compound	case	method	remark	soft-mode frequency along a [cm-1]	soft-mode frequency along b [cm-1]	soft-mode frequency along c [cm-1]	soft-mode share of the ionic permittivity along a	soft-mode share of the ionic permittivity along b	soft-mode share of the ionic permittivity along c
superlattice of alternating rutile TiO2 and GeO2 layers in the (100) orientation	P2/m phase, 3/3 stacking of cation planes, no applied stress, in the undistorted rutile frame	DFT (PBEsol)	the same calculation in r2SCAN+rVV10 missed its lab check; undoped rutile TiO2 comes out much too soft	253	196	72	0.85	0.34	0.57
rutile TiO2 with 1 Ba for Ti and 2 Ta for Ti in 8 formula units	lowest arrangement found, stress-free, space group Cm, the ideal rutile cell's axes a ≤ b	DFT (PBEsol)	the same calculation in r2SCAN+rVV10 missed its lab check; the rutile cell is probably only metastable; the rutile cell is partly reconstructed; undoped rutile TiO2 comes out much too soft	40	40	90	0.14	0.14	0.11
rutile cell of 8 TiO2 formula units in which 1 Al and 1 Ta occupy Ti sites	coherent epitaxial (101) film on IrO2, most stable of the arrangements tested, P1 structure, in the ideal rutile frame	DFT-LDA	the same calculation in r2SCAN+rVV10 missed its lab check; for one orientation of the dopants; r2SCAN+rVV10 missed a lab check of how strain shifts anatase's soft mode; undoped rutile TiO2 comes out much too soft	109	118	138	0.20	0.40	0.11
8-formula-unit CaTiO3 perovskite supercell with 1 Al substituted for Ti and 1 F for O	stress-free P1 cell, most stable ordering found, pseudocubic frame with a ≤ b ≤ c	DFT-LDA	the same calculation in r2SCAN+rVV10 missed its lab check; the cell is polar, so this may be a frozen ferroelectric's response	104	110	89	0.10	0.11	0.12
superlattice of alternating rutile TiO2 and HfO2 layers in the (001) orientation	alternating blocks of 2 and 2 cation planes, no applied stress, I-4, directions indexed on the ideal rutile cell, taking a ≤ b	r²SCAN+rVV10	this method missed its lab check; functionals give different space groups; undoped rutile TiO2 comes out much too soft	85	85	236	0.30	0.30	0.89
rutile TiO2 supercell (8 formula units) containing 1 interstitial H plus 1 Nd substituting for Ti	lowest-energy configuration in the search, zero-stress geometry, symmetry P1, a ≤ b along the parent rutile axes	DFT-LDA	the same calculation in r2SCAN+rVV10 missed its lab check; the rutile cell is partly reconstructed; the cell is polar, so this may be a frozen ferroelectric's response; undoped rutile TiO2 comes out much too soft	217	58	116	0.46	0.11	0.33
anatase TiO2 with 4 Al for Ti and 2 O vacancies in 8 formula units	lowest arrangement found, stress-free, space group P1, the ideal anatase cell's axes a ≤ b	DFT (PBEsol)	the same calculation in r2SCAN+rVV10 missed its lab check; the anatase cell is probably only metastable; the anatase cell is partly reconstructed	283	104	301	0.09	0.15	0.15
TiO2 in its anatase form	I41/amd phase under -2% (001) epitaxial strain, crystallographic axes of ideal anatase chosen so that a ≤ b	r²SCAN+rVV10	this method missed its lab check; r2SCAN+rVV10 missed a lab check of how strain shifts anatase's soft mode	268	268	333	0.64	0.64	1
rutile TiO2	(101) film clamped to the lattice of WO2, space group P1, the ideal rutile cell's axes	DFT-LDA	the same calculation in r2SCAN+rVV10 missed its lab check; r2SCAN+rVV10 missed a lab check of how strain shifts anatase's soft mode; undoped rutile TiO2 comes out much too soft	118	110	118	0.57	0.17	0.20
perovskite-phase SrHfO3 with 1 yttrium substituted for hafnium and 1 hydrogen interstitial for every 8 formula units	stress-free P1 cell, most stable ordering found, pseudocubic frame with a ≤ b ≤ c	r²SCAN+rVV10	this method missed its lab check	199	202	61	0.10	0.07	0.18
anatase TiO2 with 2 Ti replaced by Zr in a supercell of 8 formula units	single SQS, zero stress, space group P-1, ideal anatase axes with a ≤ b	DFT-LDA	the same calculation in r2SCAN+rVV10 missed its lab check	117	235	311	0.62	0.60	0.44
anatase TiO2 with 1 Zn for Ti and 1 O vacancy in 16 formula units	lowest arrangement found, stress-free, space group Pm, the ideal anatase cell's axes a ≤ b	DFT-LDA	the same calculation in r2SCAN+rVV10 missed its lab check; the cell is polar, so this may be a frozen ferroelectric's response	260	248	333	0.26	0.40	0.57
perovskite BaZrO3	(110) film at +2% biaxial strain, space group Ibam, pseudocubic axes a ≤ b	DFT (PBEsol)	the same calculation in r2SCAN+rVV10 missed its lab check; r2SCAN+rVV10 missed a lab check of how strain shifts anatase's soft mode	80	80	91	0.38	0.40	0.70
Ruddlesden–Popper (RP) compound Ca2TiO4	(001) film, ε_biaxial = 0%, SG Pbca, ideal RP axes a ≤ b	r²SCAN+rVV10	this method missed its lab check; r2SCAN+rVV10 missed a lab check of how strain shifts anatase's soft mode	118	118	270	0.36	0.36	0.10
superlattice of alternating rutile TiO2 and SiO2 layers in the (001) orientation	1 and 3 cation planes in turn, stress-free, space group Cmmm, the ideal rutile cell's axes a ≤ b	DFT-LDA	the same calculation in r2SCAN+rVV10 missed its lab check; undoped rutile TiO2 comes out much too soft	139	139	297	0.46	0.46	0.12
perovskite SrTiO3 with 2 Er for Ti and 1 O vacancy in 4 formula units	lowest arrangement found, stress-free, space group Pm, pseudocubic axes a ≤ b ≤ c	DFT-LDA	the same calculation in r2SCAN+rVV10 missed its lab check; omits the quantum motion that keeps real SrTiO3 non-polar	164	200	138	0.24	0.18	0.12
perovskite-phase SrTiO3 with Sr and O vacancies (1 and 1, respectively, per 4 formula units)	stress-free P1 cell, most stable ordering found, pseudocubic frame with a ≤ b ≤ c	r²SCAN+rVV10	this method missed its lab check; functionals disagree on whether it's polar; the cell is polar, so this may be a frozen ferroelectric's response; omits the quantum motion that keeps real SrTiO3 non-polar	236	107	220	0.33	0.15	0.11
SrTiO3 perovskite with 2 Nb on Ti sites and 1 strontium vacancy per 8 f.u.	stress-free P2 cell, most stable ordering found, pseudocubic frame with a ≤ b ≤ c	DFT (PBEsol)	the same calculation in r2SCAN+rVV10 missed its lab check; the cell is polar, so this may be a frozen ferroelectric's response; omits the quantum motion that keeps real SrTiO3 non-polar	46	46	128	0.11	0.47	0.11
anatase-type TiO2 containing 1 oxygen vacancy and 2 Ti-site Al for every 8 formula units	lowest arrangement found, (101) film at -2% biaxial strain, space group P-1, the ideal anatase cell's axes	DFT (PBEsol)	the same calculation in r2SCAN+rVV10 missed its lab check; the anatase cell is partly reconstructed; functionals give different space groups; for one orientation of the dopants; r2SCAN+rVV10 missed a lab check of how strain shifts anatase's soft mode	564	76	76	0.22	0.20	0.15
oxygen-deficient Er-doped rutile TiO2 (2 Ti-site Er and 1 O vacancy in 16 f.u.)	lowest-energy configuration in the search, zero-stress geometry, symmetry P1, a ≤ b along the parent rutile axes	DFT (PBEsol)	the same calculation in r2SCAN+rVV10 missed its lab check; the rutile cell can't hold a distortion that may lower it; the cell is polar, so this may be a frozen ferroelectric's response; undoped rutile TiO2 comes out much too soft	135	63	58	0.10	0.11	0.41
rutile-structured TiO2 with Al-for-Ti and Cl-for-O substitutions (1 and 1, respectively, per 16-f.u. supercell)	lowest-energy config. found, stress = 0, SG Cm, ideal rutile axes, a ≤ b	r²SCAN+rVV10	this method missed its lab check; the rutile cell can't hold a distortion that may lower it; the cell is polar, so this may be a frozen ferroelectric's response; undoped rutile TiO2 comes out much too soft	76	76	37	0.22	0.22	0.77
oxygen-deficient La-doped rutile TiO2 (2 Ti-site La and 1 O vacancy in 8 f.u.)	lowest-energy configuration found, (001) film under 0% biaxial strain, space group P1, ideal rutile axes with a ≤ b	r²SCAN+rVV10	this method missed its lab check; the rutile cell is partly reconstructed; r2SCAN+rVV10 missed a lab check of how strain shifts anatase's soft mode; undoped rutile TiO2 comes out much too soft	182	315	412	0.14	0.11	0.09
CaZrO3 with the perovskite structure	coherently strained (001) film, biaxial ε∥ = -2%, P21/m symmetry, referred to pseudocubic axes with b ≥ a	DFT-LDA	the same calculation in r2SCAN+rVV10 missed its lab check; r2SCAN+rVV10 missed a lab check of how strain shifts anatase's soft mode	215	81	120	0.22	0.49	0.26
anatase-type TiO2 containing 1 oxygen vacancy and 2 Ti-site Ga for every 8 formula units	lowest-energy arrangement identified, zero stress, space group C2/m, ideal anatase cell setting with a ≤ b	DFT-LDA	the same calculation in r2SCAN+rVV10 missed its lab check; the anatase cell is probably only metastable	299	203	321	0.26	0.10	0.15